Relaxed structures from a DFT study of As on Pt's site at the coherent twin boundary on (111) in Pt (Fm-3m)

They can include metastable forms and reference structures, such as a clean host or a free molecule. Learned potentials proposed many of the starting structures, and made any amorphous part.

A guest at one site (AsPt191), relaxed in r2SCAN:
192
Lattice="8.3613 -4.8274 0 0 9.6548 0 0 0 36.4897" pbc="T T T"
Pt 5.574 -3.218 2.234
Pt 1.397 -0.804 2.24
Pt 4.178 -0.804 2.24
Pt 6.961 -0.801 2.229
Pt 0.002 1.611 2.24
Pt 2.787 1.609 2.247
Pt 5.572 1.611 2.24
Pt 1.393 4.02 2.24
Pt 4.182 4.02 2.24
Pt 6.975 4.027 2.229
Pt 0 6.437 2.234
Pt 2.787 6.429 2.229
Pt 6.969 -4.021 4.51
Pt 5.572 -1.609 4.51
Pt 8.354 -1.605 4.503
Pt 1.395 0.805 4.525
Pt 4.179 0.805 4.525
Pt 6.966 0.806 4.51
Pt 2.787 3.217 4.525
Pt 5.581 3.222 4.503
Pt 1.393 5.63 4.51
Pt 4.181 5.63 4.51
Pt 0.002 8.046 4.51
Pt 2.787 8.037 4.503
Pt 4.182 -2.407 6.781
Pt 6.972 -2.418 6.781
Pt 2.787 0.004 6.805
Pt 5.58 -0.003 6.787
Pt 1.397 2.412 6.805
Pt 4.177 2.412 6.805
Pt 6.963 2.409 6.781
Pt 0.006 4.826 6.781
Pt 2.787 4.834 6.787
Pt 5.568 4.826 6.781
Pt 8.356 4.824 6.787
Pt 1.392 7.247 6.781
Pt 5.574 -3.218 9.085
Pt 1.392 -0.799 9.085
Pt 4.182 -0.799 9.085
Pt 6.975 -0.809 9.085
Pt 0.004 1.605 9.085
As 2.787 1.609 9.085
Pt 5.57 1.605 9.085
Pt 1.4 4.021 9.085
Pt 4.175 4.021 9.085
Pt 6.96 4.018 9.085
Pt 0 6.437 9.085
Pt 2.787 6.445 9.085
Pt 4.182 -2.407 11.39
Pt 6.972 -2.418 11.39
Pt 2.787 0.004 11.365
Pt 5.58 -0.003 11.383
Pt 1.397 2.412 11.365
Pt 4.177 2.412 11.365
Pt 6.963 2.409 11.39
Pt 0.006 4.826 11.39
Pt 2.787 4.834 11.383
Pt 5.568 4.826 11.39
Pt 8.356 4.824 11.383
Pt 1.392 7.247 11.39
Pt 1.395 0.805 13.645
Pt 4.179 0.805 13.645
Pt 2.787 3.217 13.645
Pt 6.969 -4.021 13.66
Pt 5.572 -1.609 13.66
Pt 8.354 -1.605 13.668
Pt 6.966 0.806 13.66
Pt 5.581 3.222 13.668
Pt 1.393 5.63 13.66
Pt 4.181 5.63 13.66
Pt 0.002 8.046 13.66
Pt 2.787 8.037 13.668
Pt 5.574 -3.218 15.937
Pt 1.397 -0.804 15.931
Pt 4.178 -0.804 15.931
Pt 6.961 -0.801 15.941
Pt 0.002 1.611 15.931
Pt 2.787 1.609 15.924
Pt 5.572 1.611 15.931
Pt 1.393 4.02 15.931
Pt 4.182 4.02 15.931
Pt 6.975 4.027 15.941
Pt 0 6.437 15.937
Pt 2.787 6.429 15.941
Pt 4.181 -2.413 18.211
Pt 6.968 -2.415 18.211
Pt 0.001 0 18.208
Pt 2.787 0 18.205
Pt 5.574 0 18.208
Pt 1.394 2.414 18.205
Pt 4.18 2.414 18.205
Pt 6.967 2.413 18.211
Pt 0.001 4.827 18.211
Pt 2.787 4.827 18.208
Pt 5.573 4.827 18.211
Pt 1.393 7.242 18.211
Pt 6.967 -4.023 20.487
Pt 2.787 -1.608 20.485
Pt 5.575 -1.609 20.487
Pt 1.393 0.804 20.48
Pt 4.182 0.804 20.48
Pt 6.968 0.804 20.487
Pt 0.001 3.218 20.485
Pt 2.787 3.219 20.48
Pt 5.573 3.218 20.485
Pt 1.393 5.632 20.487
Pt 4.181 5.632 20.487
Pt 0 8.045 20.487
Pt 5.574 -3.218 22.761
Pt 1.393 -0.804 22.758
Pt 4.181 -0.804 22.758
Pt 6.969 -0.805 22.76
Pt 0.001 1.608 22.758
Pt 2.787 1.609 22.755
Pt 5.573 1.608 22.758
Pt 1.395 4.022 22.758
Pt 4.18 4.022 22.758
Pt 6.967 4.022 22.76
Pt 0 6.437 22.761
Pt 2.787 6.438 22.76
Pt 4.181 -2.413 25.03
Pt 6.968 -2.414 25.03
Pt 0 0 25.029
Pt 2.787 0 25.028
Pt 5.574 0 25.029
Pt 1.394 2.414 25.028
Pt 4.181 2.414 25.028
Pt 6.967 2.413 25.03
Pt 0.001 4.827 25.03
Pt 2.787 4.828 25.029
Pt 5.573 4.827 25.03
Pt 1.393 7.242 25.03
Pt 6.968 -4.023 27.33
Pt 2.787 -1.609 27.33
Pt 5.574 -1.609 27.33
Pt 1.393 0.804 27.33
Pt 4.181 0.804 27.33
Pt 6.968 0.805 27.33
Pt 0 3.218 27.33
Pt 2.787 3.219 27.33
Pt 5.574 3.218 27.33
Pt 1.393 5.632 27.33
Pt 4.181 5.632 27.33
Pt 0 8.046 27.33
Pt 4.181 -2.413 29.631
Pt 6.968 -2.414 29.631
Pt 0 0 29.631
Pt 2.787 0 29.632
Pt 5.574 0 29.631
Pt 1.394 2.414 29.632
Pt 4.181 2.414 29.632
Pt 6.967 2.413 29.631
Pt 0.001 4.827 29.631
Pt 2.787 4.828 29.631
Pt 5.573 4.827 29.631
Pt 1.393 7.242 29.631
Pt 5.574 -3.218 31.899
Pt 1.393 -0.804 31.903
Pt 4.181 -0.804 31.903
Pt 6.969 -0.805 31.901
Pt 0.001 1.608 31.903
Pt 2.787 1.609 31.905
Pt 5.573 1.608 31.903
Pt 1.395 4.022 31.903
Pt 4.18 4.022 31.903
Pt 6.967 4.022 31.901
Pt 0 6.437 31.899
Pt 2.787 6.438 31.901
Pt 6.967 -4.023 34.174
Pt 2.787 -1.608 34.176
Pt 5.575 -1.609 34.174
Pt 1.393 0.804 34.18
Pt 4.182 0.804 34.18
Pt 6.968 0.804 34.174
Pt 0.001 3.218 34.176
Pt 2.787 3.219 34.18
Pt 5.573 3.218 34.176
Pt 1.393 5.632 34.174
Pt 4.181 5.632 34.174
Pt 0 8.045 34.174
Pt 4.181 -2.413 36.449
Pt 6.968 -2.415 36.449
Pt 6.967 2.413 36.449
Pt 0.001 4.827 36.449
Pt 5.573 4.827 36.449
Pt 1.393 7.242 36.449
Pt 0.001 0 36.452
Pt 2.787 0 36.455
Pt 5.574 0 36.452
Pt 1.394 2.414 36.455
Pt 4.18 2.414 36.455
Pt 2.787 4.827 36.452

A guest at one site (AsPt191), relaxed in r2SCAN:
192
Lattice="8.3613 -4.8274 0 0 9.6548 0 0 0 36.4897" pbc="T T T"
Pt 5.574 -3.218 2.239
Pt 1.398 -0.797 2.239
Pt 4.176 -0.797 2.239
Pt 6.967 -0.804 2.239
Pt 0.009 1.61 2.239
As 2.787 1.609 2.236
Pt 5.566 1.61 2.239
Pt 1.397 4.015 2.239
Pt 4.177 4.015 2.239
Pt 6.968 4.023 2.239
Pt 0 6.437 2.239
Pt 2.787 6.436 2.239
Pt 6.975 -4.016 4.514
Pt 5.565 -1.606 4.514
Pt 8.356 -1.606 4.512
Pt 1.4 0.808 4.502
Pt 4.175 0.808 4.502
Pt 6.961 0.811 4.514
Pt 2.787 3.211 4.502
Pt 5.58 3.221 4.512
Pt 1.391 5.623 4.514
Pt 4.183 5.623 4.514
Pt 0.009 8.048 4.514
Pt 2.787 8.039 4.512
Pt 4.181 -2.414 6.786
Pt 6.967 -2.414 6.786
Pt 2.787 -0.001 6.777
Pt 5.581 -0.004 6.794
Pt 1.393 2.414 6.777
Pt 4.181 2.414 6.777
Pt 6.968 2.414 6.786
Pt 0 4.828 6.786
Pt 2.787 4.835 6.794
Pt 5.574 4.828 6.786
Pt 8.354 4.823 6.794
Pt 1.393 7.241 6.786
Pt 5.574 -3.218 9.088
Pt 1.391 -0.801 9.086
Pt 4.184 -0.801 9.086
Pt 6.976 -0.809 9.095
Pt 0.002 1.605 9.086
Pt 2.787 1.609 9.079
Pt 5.573 1.605 9.086
Pt 1.398 4.024 9.086
Pt 4.176 4.024 9.086
Pt 6.96 4.018 9.095
Pt 0 6.437 9.088
Pt 2.787 6.446 9.095
Pt 4.182 -2.412 11.389
Pt 6.969 -2.415 11.389
Pt 0 0 11.39
Pt 2.787 0.001 11.386
Pt 5.574 0 11.39
Pt 1.394 2.413 11.386
Pt 4.18 2.413 11.386
Pt 6.967 2.412 11.389
Pt 0.002 4.827 11.389
Pt 2.787 4.828 11.39
Pt 5.572 4.827 11.389
Pt 1.393 7.243 11.389
Pt 6.968 -4.022 13.659
Pt 2.787 -1.609 13.659
Pt 5.573 -1.609 13.659
Pt 1.394 0.805 13.658
Pt 4.18 0.805 13.658
Pt 6.967 0.805 13.659
Pt 0 3.218 13.659
Pt 2.787 3.218 13.658
Pt 5.574 3.218 13.659
Pt 1.393 5.631 13.659
Pt 4.181 5.631 13.659
Pt 0.001 8.046 13.659
Pt 5.574 -3.218 15.932
Pt 1.394 -0.804 15.933
Pt 4.18 -0.804 15.933
Pt 6.967 -0.804 15.932
Pt 0 1.609 15.933
Pt 2.787 1.609 15.932
Pt 5.574 1.609 15.933
Pt 1.394 4.023 15.933
Pt 4.181 4.023 15.933
Pt 6.968 4.023 15.932
Pt 0 6.437 15.932
Pt 2.787 6.436 15.932
Pt 4.181 -2.414 18.208
Pt 6.968 -2.414 18.208
Pt 0 0 18.208
Pt 2.787 0 18.208
Pt 5.574 0 18.208
Pt 1.394 2.414 18.208
Pt 4.181 2.414 18.208
Pt 6.968 2.413 18.208
Pt 0 4.828 18.208
Pt 2.787 4.827 18.208
Pt 5.574 4.828 18.208
Pt 1.393 7.241 18.208
Pt 6.968 -4.023 20.483
Pt 2.787 -1.609 20.484
Pt 5.574 -1.609 20.483
Pt 1.394 0.805 20.484
Pt 4.181 0.805 20.484
Pt 6.968 0.805 20.483
Pt 0 3.218 20.484
Pt 2.787 3.218 20.484
Pt 5.574 3.218 20.484
Pt 1.394 5.632 20.483
Pt 4.181 5.632 20.483
Pt 0 8.046 20.483
Pt 5.574 -3.218 22.757
Pt 1.394 -0.804 22.758
Pt 4.181 -0.804 22.758
Pt 6.968 -0.804 22.757
Pt 0 1.609 22.758
Pt 2.787 1.609 22.76
Pt 5.574 1.609 22.758
Pt 1.394 4.023 22.758
Pt 4.181 4.023 22.758
Pt 6.968 4.023 22.757
Pt 0 6.437 22.757
Pt 2.787 6.436 22.757
Pt 4.18 -2.414 25.027
Pt 6.968 -2.413 25.027
Pt 0.001 0.001 25.028
Pt 2.787 0 25.031
Pt 5.573 0.001 25.028
Pt 1.394 2.414 25.031
Pt 4.18 2.414 25.031
Pt 6.968 2.414 25.027
Pt 0 4.827 25.027
Pt 2.787 4.826 25.028
Pt 5.575 4.827 25.027
Pt 1.394 7.241 25.027
Pt 6.968 -4.022 27.327
Pt 5.574 -1.609 27.327
Pt 8.36 -1.609 27.329
Pt 1.393 0.804 27.334
Pt 4.181 0.804 27.334
Pt 6.968 0.805 27.327
Pt 2.787 3.219 27.334
Pt 5.575 3.219 27.329
Pt 1.393 5.632 27.327
Pt 4.181 5.632 27.327
Pt 0 8.045 27.327
Pt 2.787 8.045 27.329
Pt 4.181 -2.413 29.628
Pt 6.968 -2.415 29.628
Pt 0 0 29.631
Pt 2.787 0 29.632
Pt 5.574 0 29.631
Pt 1.394 2.414 29.632
Pt 4.181 2.414 29.632
Pt 6.967 2.413 29.628
Pt 0.001 4.827 29.628
Pt 2.787 4.827 29.631
Pt 5.573 4.827 29.628
Pt 1.393 7.242 29.628
Pt 5.574 -3.218 31.899
Pt 1.396 -0.804 31.903
Pt 4.178 -0.804 31.903
Pt 6.961 -0.801 31.893
Pt 0.002 1.612 31.903
Pt 2.787 1.609 31.908
Pt 5.573 1.612 31.903
Pt 1.392 4.02 31.903
Pt 4.182 4.02 31.903
Pt 6.974 4.027 31.893
Pt 0 6.437 31.899
Pt 2.787 6.429 31.893
Pt 6.968 -4.022 34.174
Pt 5.573 -1.61 34.174
Pt 8.352 -1.604 34.166
Pt 1.393 0.804 34.184
Pt 4.181 0.804 34.184
Pt 6.968 0.806 34.174
Pt 2.787 3.219 34.184
Pt 5.583 3.223 34.166
Pt 1.393 5.631 34.174
Pt 4.182 5.631 34.174
Pt 0.001 8.045 34.174
Pt 2.787 8.035 34.166
Pt 4.183 -2.406 36.452
Pt 6.974 -2.42 36.452
Pt 2.787 0.005 36.461
Pt 5.579 -0.003 36.453
Pt 1.398 2.411 36.461
Pt 4.176 2.411 36.461
Pt 6.962 2.408 36.452
Pt 0.008 4.825 36.452
Pt 2.787 4.833 36.453
Pt 5.566 4.825 36.452
Pt 8.356 4.825 36.453
Pt 1.391 7.249 36.452

A guest at one site (AsPt191), relaxed in r2SCAN:
192
Lattice="8.3613 -4.8274 0 0 9.6548 0 0 0 36.4897" pbc="T T T"
Pt 5.569 -3.215 2.238
Pt 1.388 -0.801 2.229
Pt 4.174 -0.798 2.239
Pt 6.965 -0.814 2.239
Pt 0 1.603 2.229
Pt 2.793 1.612 2.238
Pt 5.583 1.612 2.239
Pt 1.396 4.014 2.239
Pt 4.187 4.029 2.239
Pt 6.973 4.026 2.229
Pt 0 6.43 2.238
Pt 2.778 6.439 2.239
Pt 6.967 -4.023 4.506
Pt 2.796 -1.614 4.524
Pt 5.575 -1.609 4.516
Pt 1.394 0.805 4.506
Pt 4.181 0.804 4.516
Pt 6.967 0.805 4.516
Pt 0 3.228 4.524
Pt 2.787 3.219 4.516
Pt 5.566 3.213 4.524
Pt 1.394 5.632 4.516
Pt 4.18 5.631 4.516
Pt 0 8.045 4.506
Pt 4.188 -2.418 6.793
Pt 6.971 -2.414 6.785
Pt 0 0 6.78
Pt 2.785 -0.003 6.785
Pt 5.574 0 6.788
Pt 1.39 2.414 6.785
Pt 4.174 2.41 6.793
Pt 6.966 2.417 6.785
Pt 0 4.835 6.793
Pt 2.787 4.827 6.788
Pt 5.576 4.825 6.785
Pt 1.395 7.244 6.785
Pt 5.573 -3.218 9.086
Pt 1.393 -0.805 9.086
Pt 4.18 -0.804 9.089
Pt 6.967 -0.805 9.089
Pt 0 1.609 9.086
Pt 2.788 1.61 9.086
Pt 5.575 1.609 9.089
Pt 1.394 4.022 9.089
Pt 4.181 4.023 9.089
Pt 6.968 4.023 9.086
Pt 0 6.435 9.086
Pt 2.787 6.436 9.089
Pt 4.179 -2.413 11.39
Pt 6.967 -2.415 11.387
Pt 0 0 11.387
Pt 2.787 0.001 11.387
Pt 5.574 0 11.39
Pt 1.394 2.413 11.387
Pt 4.182 2.415 11.39
Pt 6.969 2.414 11.387
Pt 0 4.825 11.39
Pt 2.787 4.827 11.39
Pt 5.575 4.829 11.387
Pt 1.392 7.241 11.387
Pt 6.968 -4.023 13.658
Pt 2.787 -1.609 13.659
Pt 5.574 -1.609 13.659
Pt 1.393 0.804 13.658
Pt 4.18 0.804 13.659
Pt 6.968 0.805 13.659
Pt 0 3.218 13.659
Pt 2.787 3.218 13.659
Pt 5.575 3.219 13.659
Pt 1.394 5.632 13.659
Pt 4.181 5.632 13.659
Pt 0 8.046 13.658
Pt 5.574 -3.218 15.932
Pt 1.394 -0.805 15.932
Pt 4.181 -0.804 15.932
Pt 6.967 -0.805 15.932
Pt 0 1.609 15.932
Pt 2.787 1.609 15.932
Pt 5.574 1.609 15.932
Pt 1.394 4.023 15.932
Pt 4.181 4.023 15.932
Pt 6.968 4.023 15.932
Pt 0 6.437 15.932
Pt 2.787 6.436 15.932
Pt 4.181 -2.414 18.208
Pt 6.968 -2.414 18.208
Pt 0 0 18.208
Pt 2.787 0 18.208
Pt 5.574 0 18.208
Pt 1.393 2.414 18.208
Pt 4.181 2.414 18.208
Pt 6.968 2.414 18.208
Pt 0 4.827 18.208
Pt 2.787 4.827 18.208
Pt 5.574 4.827 18.208
Pt 1.393 7.241 18.208
Pt 6.968 -4.023 20.484
Pt 2.787 -1.609 20.483
Pt 5.574 -1.609 20.483
Pt 1.394 0.805 20.484
Pt 4.181 0.804 20.483
Pt 6.967 0.805 20.483
Pt 0 3.218 20.483
Pt 2.787 3.218 20.483
Pt 5.574 3.218 20.483
Pt 1.394 5.632 20.483
Pt 4.181 5.632 20.483
Pt 0 8.046 20.484
Pt 5.575 -3.219 22.757
Pt 1.393 -0.804 22.757
Pt 4.18 -0.804 22.757
Pt 6.968 -0.805 22.757
Pt 0 1.609 22.757
Pt 2.787 1.609 22.757
Pt 5.574 1.609 22.757
Pt 1.394 4.023 22.757
Pt 4.181 4.023 22.757
Pt 6.968 4.023 22.757
Pt 0 6.437 22.757
Pt 2.787 6.437 22.757
Pt 4.182 -2.415 25.026
Pt 6.969 -2.414 25.028
Pt 0 0 25.028
Pt 2.787 -0.001 25.028
Pt 5.574 0 25.026
Pt 1.392 2.414 25.028
Pt 4.179 2.413 25.026
Pt 6.967 2.415 25.028
Pt 0 4.829 25.026
Pt 2.787 4.827 25.026
Pt 5.575 4.826 25.028
Pt 1.394 7.242 25.028
Pt 6.968 -4.023 27.329
Pt 2.788 -1.61 27.329
Pt 5.575 -1.609 27.326
Pt 1.393 0.805 27.329
Pt 4.18 0.804 27.326
Pt 6.967 0.805 27.326
Pt 0 3.22 27.329
Pt 2.787 3.218 27.326
Pt 5.573 3.218 27.329
Pt 1.394 5.632 27.326
Pt 4.181 5.631 27.326
Pt 0 8.046 27.329
Pt 4.174 -2.41 29.622
Pt 6.966 -2.417 29.63
Pt 0 0 29.635
Pt 2.785 0.003 29.63
Pt 5.574 0 29.627
Pt 1.395 2.411 29.63
Pt 4.188 2.418 29.622
Pt 6.971 2.414 29.63
Pt 0 4.819 29.622
Pt 2.787 4.827 29.627
Pt 5.576 4.83 29.63
Pt 1.39 7.241 29.63
Pt 5.566 -3.213 31.892
Pt 1.394 -0.805 31.909
Pt 4.181 -0.804 31.9
Pt 6.967 -0.805 31.9
Pt 0 1.61 31.909
Pt 2.796 1.614 31.892
Pt 5.575 1.609 31.9
Pt 1.394 4.023 31.9
Pt 4.18 4.024 31.9
Pt 6.967 4.023 31.909
Pt 0 6.427 31.892
Pt 2.787 6.436 31.9
Pt 6.973 -4.026 34.186
Pt 2.793 -1.612 34.177
Pt 5.583 -1.612 34.176
Pt 1.388 0.801 34.186
Pt 4.174 0.798 34.176
Pt 6.965 0.814 34.176
Pt 0 3.225 34.177
Pt 2.778 3.216 34.176
Pt 5.569 3.215 34.177
Pt 1.396 5.641 34.176
Pt 4.187 5.626 34.176
Pt 0 8.052 34.186
Pt 4.181 -2.414 36.453
Pt 6.972 -2.422 36.453
As 0 0 36.453
Pt 2.778 0 36.453
Pt 5.574 0 36.453
Pt 1.389 2.406 36.453
Pt 4.181 2.414 36.453
Pt 6.972 2.422 36.453
Pt 0 4.827 36.453
Pt 2.787 4.827 36.453
Pt 5.583 4.827 36.453
Pt 1.389 7.249 36.453

A guest at one site (AsPt191), relaxed in r2SCAN:
192
Lattice="8.3613 -4.8274 0 0 9.6548 0 0 0 36.4897" pbc="T T T"
Pt 5.573 -3.215 2.232
Pt 1.398 -0.801 2.24
Pt 4.176 -0.801 2.24
Pt 6.96 -0.797 2.228
Pt 0.001 1.614 2.236
Pt 2.787 1.613 2.244
Pt 5.573 1.614 2.236
Pt 1.393 4.024 2.236
Pt 4.181 4.024 2.236
Pt 6.975 4.03 2.228
Pt 0.001 6.44 2.232
Pt 2.787 6.431 2.227
Pt 6.968 -4.016 4.509
Pt 2.787 -1.608 4.509
Pt 5.57 -1.603 4.509
Pt 8.349 -1.6 4.495
Pt 1.394 0.811 4.522
Pt 4.18 0.811 4.522
Pt 6.967 0.811 4.509
Pt 2.787 3.222 4.52
Pt 5.586 3.227 4.495
Pt 1.394 5.636 4.508
Pt 4.18 5.636 4.508
Pt 0.004 8.051 4.509
Pt 4.186 -2.415 6.779
Pt 6.978 -2.419 6.78
Pt 2.787 0.018 6.816
Pt 5.581 0 6.787
Pt 1.397 2.427 6.792
Pt 4.177 2.427 6.792
Pt 6.957 2.408 6.78
Pt 0.004 4.825 6.778
Pt 2.787 4.831 6.785
Pt 5.57 4.825 6.778
Pt 8.355 4.827 6.787
Pt 1.388 7.239 6.779
Pt 5.642 -3.244 9.085
Pt 4.208 -0.882 9.085
Pt 6.98 -0.833 9.085
As 2.787 1.316 9.085
Pt 0.099 1.604 9.085
Pt 5.475 1.604 9.085
Pt 8.294 1.584 9.085
Pt 1.405 4.043 9.085
Pt 4.169 4.043 9.085
Pt 6.955 3.994 9.085
Pt 2.787 6.416 9.085
Pt 1.366 8.773 9.085
Pt 4.186 -2.415 11.392
Pt 6.978 -2.419 11.39
Pt 2.787 0.018 11.355
Pt 5.581 0 11.383
Pt 1.397 2.427 11.378
Pt 4.177 2.427 11.378
Pt 6.957 2.408 11.39
Pt 0.004 4.825 11.392
Pt 2.787 4.831 11.385
Pt 5.57 4.825 11.392
Pt 8.355 4.827 11.383
Pt 1.388 7.239 11.392
Pt 1.394 0.811 13.648
Pt 4.18 0.811 13.648
Pt 6.968 -4.016 13.662
Pt 2.787 -1.608 13.661
Pt 5.57 -1.603 13.662
Pt 8.349 -1.6 13.676
Pt 6.967 0.811 13.662
Pt 2.787 3.222 13.651
Pt 5.586 3.227 13.676
Pt 1.394 5.636 13.663
Pt 4.18 5.636 13.663
Pt 0.004 8.051 13.662
Pt 5.573 -3.215 15.939
Pt 1.398 -0.801 15.93
Pt 4.176 -0.801 15.93
Pt 6.96 -0.797 15.943
Pt 0.001 1.614 15.934
Pt 2.787 1.613 15.926
Pt 5.573 1.614 15.934
Pt 1.393 4.024 15.934
Pt 4.181 4.024 15.934
Pt 6.975 4.03 15.943
Pt 0.001 6.44 15.939
Pt 2.787 6.431 15.944
Pt 4.181 -2.411 18.212
Pt 6.969 -2.413 18.213
Pt 0 0.001 18.208
Pt 2.787 0.001 18.206
Pt 5.574 0.001 18.208
Pt 1.394 2.415 18.208
Pt 4.18 2.415 18.208
Pt 6.966 2.414 18.213
Pt 0.001 4.829 18.214
Pt 2.787 4.828 18.213
Pt 5.573 4.829 18.214
Pt 1.393 7.243 18.212
Pt 6.968 -4.022 20.488
Pt 2.787 -1.608 20.485
Pt 5.575 -1.608 20.487
Pt 1.393 0.804 20.481
Pt 4.181 0.804 20.481
Pt 6.967 0.805 20.488
Pt 0.001 3.219 20.486
Pt 2.787 3.22 20.483
Pt 5.573 3.219 20.486
Pt 8.36 3.219 20.487
Pt 1.393 5.634 20.489
Pt 4.181 5.634 20.489
Pt 5.574 -3.217 22.762
Pt 1.393 -0.802 22.758
Pt 4.181 -0.802 22.758
Pt 6.969 -0.804 22.76
Pt 0.001 1.61 22.758
Pt 2.787 1.611 22.756
Pt 5.573 1.61 22.758
Pt 1.394 4.024 22.759
Pt 4.18 4.024 22.759
Pt 6.967 4.024 22.76
Pt 0 6.438 22.762
Pt 2.787 6.439 22.76
Pt 4.181 -2.411 25.03
Pt 6.969 -2.412 25.03
Pt 0 0.002 25.029
Pt 2.787 0.002 25.028
Pt 5.574 0.002 25.029
Pt 1.394 2.416 25.029
Pt 4.18 2.416 25.029
Pt 6.967 2.415 25.03
Pt 0 4.829 25.03
Pt 2.787 4.83 25.03
Pt 5.573 4.829 25.03
Pt 1.393 7.244 25.03
Pt 6.968 -4.02 27.33
Pt 2.787 -1.607 27.33
Pt 5.574 -1.607 27.33
Pt 1.393 0.807 27.33
Pt 4.181 0.807 27.33
Pt 6.967 0.807 27.33
Pt 0 3.22 27.33
Pt 2.787 3.221 27.33
Pt 5.574 3.22 27.33
Pt 1.393 5.634 27.33
Pt 4.181 5.634 27.33
Pt 0 8.048 27.33
Pt 4.181 -2.411 29.63
Pt 6.969 -2.412 29.63
Pt 0 0.002 29.631
Pt 2.787 0.002 29.632
Pt 5.574 0.002 29.631
Pt 1.394 2.416 29.631
Pt 4.18 2.416 29.631
Pt 6.967 2.415 29.63
Pt 0 4.829 29.63
Pt 2.787 4.83 29.63
Pt 5.573 4.829 29.63
Pt 1.393 7.244 29.63
Pt 5.574 -3.217 31.898
Pt 1.393 -0.802 31.902
Pt 4.181 -0.802 31.902
Pt 6.969 -0.804 31.9
Pt 0.001 1.61 31.902
Pt 2.787 1.611 31.904
Pt 5.573 1.61 31.902
Pt 1.394 4.024 31.901
Pt 4.18 4.024 31.901
Pt 6.967 4.024 31.9
Pt 0 6.438 31.898
Pt 2.787 6.439 31.9
Pt 6.968 -4.022 34.172
Pt 2.787 -1.608 34.175
Pt 5.575 -1.608 34.173
Pt 1.393 0.804 34.179
Pt 4.181 0.804 34.179
Pt 6.967 0.805 34.172
Pt 0.001 3.219 34.174
Pt 2.787 3.22 34.177
Pt 5.573 3.219 34.174
Pt 8.36 3.219 34.173
Pt 1.393 5.634 34.171
Pt 4.181 5.634 34.171
Pt 4.181 -2.411 36.448
Pt 6.969 -2.413 36.447
Pt 6.966 2.414 36.447
Pt 0.001 4.829 36.446
Pt 2.787 4.828 36.447
Pt 5.573 4.829 36.446
Pt 1.393 7.243 36.448
Pt 0 0.001 36.452
Pt 2.787 0.001 36.455
Pt 5.574 0.001 36.452
Pt 1.394 2.415 36.452
Pt 4.18 2.415 36.452
